Computed values

orthorhombic NbRuIrCo (space group Pmmm) ((001) biaxial strain, ε = +1.6%) was studied in r²SCAN, where its density of states within about 0.2 eV of the Fermi energy equals 0.775 states/eV per atom, its Fermi velocity averaged over the Fermi surface equals 4.256 10⁵ m/s, its E_strained − E_unstrained equals 9.999 meV atom⁻¹ and its average in-plane stress (σ_xx + σ_yy)/2 (tensile > 0) equals 6.970 GPa.

tetragonal Zn2CdAl2 (space group I4/mmm) (lattice parameters set to Zn2InAl2 values) was studied in GGA-PBEsol, where its density of states within about 0.2 eV of the Fermi energy equals 0.407 states/eV per atom, its polarization-averaged intraband plasma energy equals 8.432 eV, its basal-plane Drude plasma energy ħω_p equals 8.864 eV, its c-axis Drude plasma frequency equals 7.492 eV, its ρ_0λ averaged over transport directions equals 7.898 10⁻¹⁶ Ω m² and its product of resistivity and electron mean free path in the ab plane equals 7.468 10⁻¹⁶ Ω m².

Within GGA-PBEsol, tetragonal CoNiHg2 (space group P4/mmm) (remark: not the ground state; doubtful: it relaxed to a cell whose proportions differ from the given one's by over 8%) is found to have a density of states within about 0.2 eV of the Fermi energy of 1.301 states/eV per atom, a Fermi velocity averaged over the Fermi surface of 2.377 10⁵ m/s, a DOS spin polarization near E_F of -54.82 %, a modulus of rigidity (Hill average) of 36.11 GPa, a Hill Young's modulus E_H of 99.92 GPa and a stiffness matrix element C11 of 157.2 GPa.

Within r²SCAN, tetragonal ScPd4ZnGa2 (space group P4/mmm) is found to have a density of states within about 0.2 eV of the Fermi energy of 0.465 states/eV per atom.

tetragonal TaCoGe (space group P4/nmm) was studied in HSE, where its density of states within about 0.2 eV of the Fermi energy equals 0.247 states/eV per atom.

trigonal NbTaS3Te (space group P3m1) was studied in AM05+SOC, where its density of states within about 0.2 eV of the Fermi energy equals 0.905 states/eV per atom.

rhombohedral CaPd2Sb (space group R-3m) was studied in GGA-PBEsol, where its density of states within about 0.2 eV of the Fermi energy equals 0.427 states/eV per atom, its Fermi velocity averaged over the Fermi surface equals 6.427 10⁵ m/s, its modulus of rigidity (Hill average) equals 30.56 GPa, its Hill Young's modulus E_H equals 77.90 GPa, its stiffness matrix element C11 equals 174.6 GPa and its stiffness matrix element C12 equals 74.81 GPa.

cubic WNi3 (space group Pm-3n) was studied in LAK, where its density of states within about 0.2 eV of the Fermi energy equals 0.242 states/eV per atom.

orthorhombic Sc2Ni2Si (space group Immm) was studied in optB88-vdW, where its density of states within about 0.2 eV of the Fermi energy equals 0.823 states/eV per atom.

orthorhombic TiMoGe2Si2 (space group Amm2) (-2% uniaxial strain parallel to [001]) was studied in HSE, where its density of states within about 0.2 eV of the Fermi energy equals 0.326 states/eV per atom, its E_strained − E_unstrained equals 6.516 meV atom⁻¹ and its σ (uniaxial, tension positive) equals -7.325 GPa.

Within r²SCAN, tetragonal CaCu2Sn (space group P4/mmm) (lattice parameters set to CaPd2Sn values) is found to have a density of states within about 0.2 eV of the Fermi energy of 0.423 states/eV per atom, a Fermi velocity averaged over the Fermi surface of 7.796 10⁵ m/s, a polarization-averaged intraband plasma energy of 7.362 eV, a basal-plane Drude plasma energy ħω_p of 6.282 eV, a c-axis Drude plasma frequency of 9.148 eV and a ρ_0λ averaged over transport directions of 9.034 10⁻¹⁶ Ω m².

Within HSE, hexagonal InSH (space group P-6m2) (lattice parameters set to LaSH values) is found to have a density of states within about 0.2 eV of the Fermi energy of 0.312 states/eV per atom and a Fermi velocity averaged over the Fermi surface of 5.918 10⁵ m/s.

Within GGA-PBEsol, tetragonal Sc4RuAg3 (space group P4/mmm) is found to have a density of states within about 0.2 eV of the Fermi energy of 0.764 states/eV per atom, a modulus of rigidity (Hill average) of 36.28 GPa, a Hill Young's modulus E_H of 97.41 GPa, a stiffness matrix element C11 of 150.2 GPa, a stiffness matrix element C12 of 79.69 GPa and a stiffness matrix element C13 of 88.47 GPa.

tetragonal MgNbPt2 (space group P4/mmm) was studied in r2SCAN+SOC (remark: doubtful), where its density of states within about 0.2 eV of the Fermi energy equals 0.393 states/eV per atom.

B19 VPt (space group Pmma) (+1.5% uniaxial strain along [001]) was studied in HSE, where its density of states within about 0.2 eV of the Fermi energy equals 0.780 states/eV per atom, its Fermi velocity averaged over the Fermi surface equals 4.135 10⁵ m/s, its E_strained − E_unstrained equals 2.879 meV atom⁻¹ and its σ (uniaxial, tension positive) equals 3.609 GPa.

Within r²SCAN, monoclinic Ag5InO4 (space group P2/m) is found to have a density of states within about 0.2 eV of the Fermi energy of 0.371 states/eV per atom.

Within LDA (VWN), tetragonal ZrIn2Al (space group I-4m2) is found to have a density of states within about 0.2 eV of the Fermi energy of 0.368 states/eV per atom and a Fermi velocity averaged over the Fermi surface of 6.001 10⁵ m/s.

orthorhombic WTiSi2 (space group Imm2) was studied in vdW-DF-cx, where its density of states within about 0.2 eV of the Fermi energy equals 0.376 states/eV per atom and its Fermi velocity averaged over the Fermi surface equals 5.082 10⁵ m/s.

trigonal Sn2GeC5 (space group P3m1) was studied in r2SCAN-L, where its density of states within about 0.2 eV of the Fermi energy equals 0.052 states/eV per atom.

hexagonal iron monogermanide ((10-10) biaxial strain, ε = +3%) was studied in r²SCAN, where its density of states within about 0.2 eV of the Fermi energy equals 0.495 states/eV per atom, its DOS spin polarization near E_F equals -0.69 %, its maximum spin magnetic moment on a single atom equals 2.558 μB, its E_strained − E_unstrained equals 17.42 meV atom⁻¹ and its average in-plane stress (σ_xx + σ_yy)/2 (tensile > 0) equals 5.929 GPa. As measured, unstrained FeGe (hexagonal, P6/mmm) has an ordered moment of 1.67 μB (for Fe, 4.2 K).

Within GGA-PBEsol, Mo2N (space group R-3m) (at 8 GPa) is found to have a density of states within about 0.2 eV of the Fermi energy of 0.550 states/eV per atom and a Fermi velocity averaged over the Fermi surface of 4.254 10⁵ m/s.

cubic FeNi7 (space group Fm-3m) was studied in r²SCAN, where its density of states within about 0.2 eV of the Fermi energy equals 0.869 states/eV per atom, its DOS spin polarization near E_F equals -71.99 % and its maximum spin magnetic moment on a single atom equals 3.162 μB.

tetragonal TiGe (space group P4/mmm) was studied in r²SCAN, where its density of states within about 0.2 eV of the Fermi energy equals 0.670 states/eV per atom.

tetragonal ZrCoGe2 (space group P4/nmm) was studied in vdW-DF3-opt1, where its density of states within about 0.2 eV of the Fermi energy equals 0.519 states/eV per atom.